DFT results

non-crystalline InGaZnO₄, O atom (bonded to 3 In and 1 Ga; 2.72 Å from the defect) at interstitial H (charge -1; as a hydroxyl; nearest metals Zn at 2.5 Å, Ga at 2.6 Å, Ga at 2.6 Å, Zn at 2.7 Å and In at 3.0 Å) by DFT-r2SCAN (remark: not checked against measurements; a learned potential made the glass; it may ionize in a larger cell; metals trap two of the electrons, and in HSE06 such forms are almost never as stable as charge +1; includes a lasting rearrangement of the glass; without the cell's charged background, about 0.2 eV higher per unit of positive charge; with the core hole its sign may differ) -> O 1s BE shift (initial state only) vs. mean O BE of the defect-free film 0.07 eV, initial-state O 1s core-level shift (CLS) from the same atom's binding energy in the pristine structure 0.01 eV